DFT results

Q: What does r²SCAN give for RbTiCdAs2 in Cmme?
A: The ρ is 4.73 g/cm³, the energy above the convex hull of competing phases is 57 meV per atom and the atomisation energy per atom is 3.14 eV per atom.

Q: What does r²SCAN give for Ga3O4 in P21/c?
A: The ρ is 4.49 g/cm³, the energy above the convex hull of competing phases is 107 meV per atom and the atomisation energy per atom is 4.73 eV per atom.

Q: What does r2SCAN+rVV10 give for Tm5OsTe4 in I4/m?
A: The ρ is 9.23 g/cm³ and the DOS at EF is 0.437 per eV per atom.

Q: What does r²SCAN give for FeAgAl2 in Pmmn?
A: The ρ is 6.46 g/cm³, the energy above the convex hull of competing phases is 96 meV per atom, the atomisation energy per atom is 3.78 eV per atom and the DOS at EF is 0.18 per eV per atom.

Q: What does PBEsol give for Li2GaGe in P-3m1?
A: The ρ is 3.98 g/cm³, the energy above the convex hull of competing phases is 23 meV per atom and the DOS at EF is 0.16 per eV per atom.

Q: What does r2SCAN+rVV10 give for MgGaAt5 in C2/m?
A: The ρ is 6.65 g/cm³ and the energy above the convex hull of competing phases is 7 meV per atom.

Task: estimate the r2SCAN+rVV10 result for SrMg4O5 in I4.
Answer: ρ 3.84 g/cm³ and atomisation energy per atom 5.17 eV per atom

Q: What does r²SCAN give for Sr4Sn5W2O12 in P-1 (spin-restricted)?
A: The ρ is 6.09 g/cm³, the atomisation energy per atom is 5.35 eV per atom and the DOS at EF is 0.123 per eV per atom.

Q: What does r²SCAN give for Fe2Al5Ge3 in R-3m?
A: The ρ is 4.53 g/cm³, the energy above the convex hull of competing phases is 144 meV per atom, the atomisation energy per atom is 3.91 eV per atom and the DOS at EF is 0.27 per eV per atom.

Q: What does r2SCAN+rVV10 give for 3C-GeC?
A: The ρ is 5.93 g/cm³, the energy above the convex hull of competing phases is 336 meV per atom and the atomisation energy per atom is 5.55 eV per atom.

Q: What does r²SCAN give for Zn3Ge3N4 in I2_12_12_1?
A: The ρ is 6.09 g/cm³, the energy above the convex hull of competing phases is 71 meV per atom and the atomisation energy per atom is 3.72 eV per atom.

Task: estimate the r²SCAN result for Mo3CrC3 in Amm2.
Answer: ρ 8.40 g/cm³, energy above the convex hull of competing phases 36 meV per atom, atomisation energy per atom 6.27 eV per atom and DOS at EF 0.24 per eV per atom

Q: What does r²SCAN give for Mo3BN5 in P-1?
A: The ρ is 5.85 g/cm³, the energy above the convex hull of competing phases is 148 meV per atom, the atomisation energy per atom is 5.82 eV per atom and the DOS at EF is 0.09 per eV per atom.

Q: What does r²SCAN give for BaPdAl2O5 in Pmmn?
A: The ρ is 4.48 g/cm³, the energy above the convex hull of competing phases is 140 meV per atom and the atomisation energy per atom is 5.64 eV per atom.

Task: estimate the r²SCAN result for NaPd2 in Fd-3m.
Answer: ρ 7.37 g/cm³, atomisation energy per atom 3.27 eV per atom and DOS at EF 0.505 per eV per atom

Q: What does r²SCAN give for Bi3RuO7 in C222_1?
A: The ρ is 8.90 g/cm³, the energy above the convex hull of competing phases is 14 meV per atom and the atomisation energy per atom is 4.24 eV per atom.

Q: What does r²SCAN give for V5Mn2Zn3 in C2/m (spin-restricted)?
A: The ρ is 7.34 g/cm³, the atomisation energy per atom is 3.33 eV per atom and the DOS at EF is 0.78 per eV per atom.

Q: What does r2SCAN+rVV10 give for CuAl2SbO6 in C2/m?
A: The ρ is 5.37 g/cm³, the energy above the convex hull of competing phases is 78 meV per atom and the atomisation energy per atom is 5.43 eV per atom.

Task: estimate the r2SCAN+rVV10 result for HfGeAs2 in R-3m.
Answer: ρ 8.15 g/cm³, energy above the convex hull of competing phases 205 meV per atom, atomisation energy per atom 4.67 eV per atom and DOS at EF 0.15 per eV per atom

Q: What does r²SCAN give for Zn3InAlN4 in Pc?
A: The ρ is 5.97 g/cm³, the energy above the convex hull of competing phases is 43 meV per atom and the atomisation energy per atom is 3.64 eV per atom.

Q: What does r²SCAN give for Cr2NiIr3 in P-62m?
A: The ρ is 15.45 g/cm³, the energy above the convex hull of competing phases is 58 meV per atom, the atomisation energy per atom is 5.65 eV per atom and the DOS at EF is 0.88 per eV per atom.

Task: estimate the r2SCAN+rVV10 result for Sn2Se7 in P-31m (spin-restricted).
Answer: ρ 5.68 g/cm³ and atomisation energy per atom 3.10 eV per atom

Task: estimate the r2SCAN+rVV10 result for SrTi2H6 in R-3m.
Answer: ρ 3.70 g/cm³, energy above the convex hull of competing phases 70 meV per atom, atomisation energy per atom 3.40 eV per atom and DOS at EF 0.15 per eV per atom

Task: estimate the r2SCAN+rVV10 result for CuWF8 in P2_1.
Answer: ρ 4.81 g/cm³, energy above the convex hull of competing phases 45 meV per atom and atomisation energy per atom 4.51 eV per atom